crystal & system & method & remark & result \\
\hline
Si(100)-(2×1) slab, one OH plus one H per dimer, every OH on the same row side & etch step (*Si)2(*SiH)Si(OH) + HF(g) + HF(g) → (*Si)2SiF(OH) + *SiH2 + HF(g) (HF breaking the Si-Si dimer bond, with a second HF as the proton's relay), 1.18 nm² slab cell & transition-state theory on rev-vdW-DF2//r²SCAN+rVV10 & r2SCAN+rVV10 missed its lab check on barriers; a higher saddle may lie on the way; the surface is metastable, as it has a lower form & log10 of the surface reaction rate constant in s⁻¹ at 25 °C, from the adsorbed state -14.8; log10 of the surface reaction rate constant in s⁻¹ at 250 °C, from the adsorbed state -2.6; log10 of the surface reaction rate constant in s⁻¹ at 600 °C, from the adsorbed state 4.0 \\
extra Cl atom at an interstitial site near the amorphous SiO$_{2}$/amorphous InGaZnO$_{4}$ interface & 0.1 Å inside a-InGaZnO$_{4}$ from interface 2, coordinated by 1 O (q = +1) or by 1 In and 1 Si (q = -1) & DFT (r2SCAN) & one site in one model; the same calculation in HSE06 missed its lab check & effective electron correlation energy, U_eff, of the defect in charge state 0 -0.71 eV \\
zircon-type HfO$_{4}$Si & Al–B defect pair (Al$_\text{Si}$–B$_\text{Si}$), charge -1, spin 1/2, about Cs symmetry, nucleus: B with 4 O at 1.45 to 1.62 Å, part of the defect, 1.62 Å from the atom with the most spin & PBEsol on HSE06 geometries & - & isotropic hyperfine parameter a for ¹¹B -12.5 MHz; b(¹¹B) (A∥ = a + 2b) 1.49 MHz; ¹¹B quadrupolar coupling constant C$_{Q}$ 1.20 MHz; integrated spin magnetization in the atom's Voronoi volume -0.012 electrons \\
bare m-HfO$_{2}$($\bar{1}$11) surface with HBr added (0.8 per nm²) & recoil ejection of Br from the surface, outward normal impulse on an outermost bromine atom bound to the surface via 3 hafnium neighbors, 1.31 nm² simulation cell at 0 K & DFT (r2SCAN) & not checked against measurements & energy to remove a neutral Br atom to infinity without relaxation 5.05 eV \\
amorphous Al$_{2}$O$_{3}$ on an amorphous InGaZn$_{4}$O$_{7}$ substrate & O atom (bonded to 3 Al at 1.77 to 1.79 Å; 1.7 Å from the defect's centre; 3.7 Å into the amorphous Al2O3 from the interface) at an O vacancy with added H (charge +3; 3.7 Å into the amorphous Al2O3 from the interface) in a stack & r²SCAN ΔSCF on HSE06 geometries & atoms' shifts narrowly missed their lab check; one small model of the interface; includes a wider rearrangement of the stack; atoms move off their sites; the passivant doesn't stay bonded at the defect; a lower structure may be missing & O 1s core-level shift (CLS) referenced to the same atom in the defect-free cell 1.41 eV \\
gaseous AlMe(NiPr2) & name: (diisopropylamido)(methyl)aluminium & binary-encounter-Bethe (BEB) theory on G0W0 levels//ωB97X-D3(BJ) & not checked against measurements & ⟨σ$_{ion}$ v⟩ for Maxwellian electrons at kT_e = 2 eV 1.2e-15 m³/s; ⟨σ$_{ion}$ v⟩ for Maxwellian electrons at kT_e = 3 eV 7.4e-15 m³/s; ⟨σ$_{ion}$ v⟩ for Maxwellian electrons at kT_e = 5 eV 4.2e-14 m³/s; ⟨σ$_{ion}$ v⟩ for Maxwellian electrons at kT_e = 10 eV 2e-13 m³/s \\
gaseous B(OMe)3 & name: trimethoxyborane & binary-encounter-Bethe (BEB) theory on G0W0 levels//ωB97X-D3(BJ) & not checked against measurements & total electron-impact ionization cross section at 12 eV 0.160 Å²; total electron-impact ionization cross section at 15 eV 1.31 Å²; total electron-impact ionization cross section at 20 eV 4.42 Å²; total electron-impact ionization cross section at 30 eV 9.52 Å²; total electron-impact ionization cross section at 50 eV 14.2 Å²; total electron-impact ionization cross section at 70 eV 15.6 Å² \\
gas-phase oxidative-addition TS for Ru(CH$_{2}$CHCH$_{2}$)$_{2}$ + Si$_{2}$H$_{6}$ → Ru(CH$_{2}$CHCH$_{2}$)$_{2}$(SiH$_{3}$)$_{2}$ & step 2 of 2 on the singlet surface & ωB97X-D3(BJ) & - & magnitude of ν$_{imag}$ 194 1/cm; bond length d_C–Si of the additional bond between the two reacting species 2.73 Å; C-Si MBO (additional reactant–reactant bond) 0.19; Hirshfeld charge of the first reactant fragment 0.23 e \\
monoclinic (P21/c) Hf0.5Zr0.5O2 with Ba on 3.12% of the cation sites and W on 3.12% of the cation sites & stress-free, one quasi-random Hf15Zr15BaWO64 cell & r²SCAN+rVV10 & - & monoclinic β angle 98.7 deg; cell volume per cation 34.87 Å³ \\
OH-terminated α-cristobalite SiO$_{2}$(101) bearing 4.9 single Si–OH groups per square nanometer & C atom (in C8H17CoN2; bonded to 2 N and C) of the adsorbed product of the step O-H* + Co(iPr-amd)2 → O-Co(iPr-amd)* + HiPr-amd (iPr-amd = N,N'-diisopropylacetamidinato), surface coverage 0.61 nm⁻² & r²SCAN ΔSCF on r²SCAN+rVV10 geometries & not checked against measurements; the product may have lower forms; less sure, as electrons probably drifted into a level that the hole pulls down & carbon 1s core-electron binding energy shift (ΔCEBE) from C bonded to 4 H in gaseous CH$_{4}$ 1.13 eV; C 1s BE shift due to final-state effects, referenced to C with 4 bonded H neighbors in CH$_{4}$ vapor -2.21 eV \\
a single In adatom on bare CoSi2(111), ending in a Si-Co-Si trilayer & - & RPBE & the same calculation in r2SCAN+rVV10 missed its lab check on barriers; the saddle is unconfirmed & lowest hopping diffusion barrier 0.341 eV \\
rock salt ZnO with Se on 8.33% of the anion sites & stress-free, Zn48O44Se4 cell & HSE06 on r²SCAN+rVV10 geometries & the same calculation in r2SCAN+rVV10 missed its lab check & energy difference from the wurtzite phase, E − E$_{wurtzite}$ 330.6 meV per formula unit \\
La$_{2}$Si$_{2}$O$_{7}$ in non-crystalline form & reaction La-O + H2 → La-H + H-O of one molecule with one La-O bond, local geometry of one site picked for low-energy transition and final states: 2.36 Å bond from the attacked La (7 O ligands) to the leaving O (bound to 3 La, angles to the bond 109° and 110°) & r²SCAN+rVV10 & a learned potential made the glass & zero-point energy correction to the pre-reaction complex energy (relative to the free gas and the empty glass) 0.16 eV \\
In-Ga-O in the amorphous phase (In:Ga at. ratio 2:1) & Ga atom (neighbours O at 1.85, 1.86 and 1.88 Å; H at 1.59 Å; nearest metal Ga at 3.04 Å; 1.59 Å from the defect) at an O vacancy with one H 2.7 Å away (charge 0; as H on metal; the missing O was bonded to 2 In and 2 Ga; the metals nearest to the vacant site are In at 1.9 Å, Ga at 2.1 Å, In at 2.2 Å, Ga at 2.5 Å and Ga at 3.6 Å) & DFT (r2SCAN) & not checked against measurements; a learned potential made the glass; this method's Ga and In couplings were 30 to 70% too small in two measured radicals; the isotropic part lacks core polarization; this form is never the stable one in HSE06 & Fermi contact term of the ⁶⁹Ga nucleus 57.8 MHz; principal value of A(⁶⁹Ga) with the smallest magnitude 48.4 MHz; intermediate-magnitude principal component of the gallium-69 hyperfine interaction 48.8 MHz; principal value of A(⁶⁹Ga) with the largest magnitude 76.1 MHz \\
α-Ga$_{2}$O$_{3}$ (R-3c) with H/(H+O) = 2.08% (1.3×10²¹ cm⁻³) & without spin-orbit coupling, periodic arrangement of neutral dopant atoms, undoped bulk r2SCAN cell dimensions & HSE06 on r²SCAN geometries & this method missed its lab check & calculated ΔE$_{g}$ (undoped host, same electron density, jellium background) -0.138 eV; m*$_{e}$,opt of the undoped host at matched carrier density with jellium compensation 0.411 m_e; bare free-carrier plasmon energy of the impurity-free host with the same number of added electrons in jellium 2.08 eV \\
reaction MoH2(EtCp)2* → MoH2(cyclo[C(CH2CH2)CHCHCHCH])(EtCp)* + H* on Mo(110) precovered with 9.1 H per nm² & slab cell with a surface area of 1.75 nm² & RPBE//rev-vdW-DF2 & - & E$_{TS}$ relative to the gas-phase reactant -0.42 eV; E$_{TS}$(covered) − E$_{TS}$(clean), both relative to the gas phase 0.74 eV \\